Li4PbSe2I2 (space group P4/mmm) was studied in PBE+D3, where its Debye temperature from elastic constants equals 177.9 K.